DFT results

We ran HISS on As replacing Hf in monoclinic HfO₂ (net spin 1 μB at charge 0 and 0 μB at charge -1) (remark: one charge is never the lowest (negative U)) and found that its offset ΔQ of the potential energy curve minima for charge states 0 and -1 is 2.43 amu^½ Å and its maximum atomic displacement between charge states 0 and -1 is 0.29 Å.